Compound, Symmetry, Theory, Result, experimental value
Gd₆FeBi₂, #189, r2SCAN+rVV10, mass density 9.15 g/cm3; decomposition energy (negative if stable) -12 meV per atom; cohesive energy per atom 4.54 eV per atom; DOS at EF 0.63 per eV per atom, -
Li2CrO4, I-42d, r2SCAN+U, mass density 2.67 g/cm3; decomposition energy (negative if stable) 13 meV per atom, "Li2CrO4 (phenacite structure, R-3): density 2.426 g/cm³"